First-principles data

compound & space group & method & remark & highest phonon wavenumber at q = 0 (without LO–TO splitting) [cm⁻¹] \\
\hline
TiCoAl2 & I4/mmm & SevenNet-0 (machine-learned potential) & without LO-TO splitting & 314 \\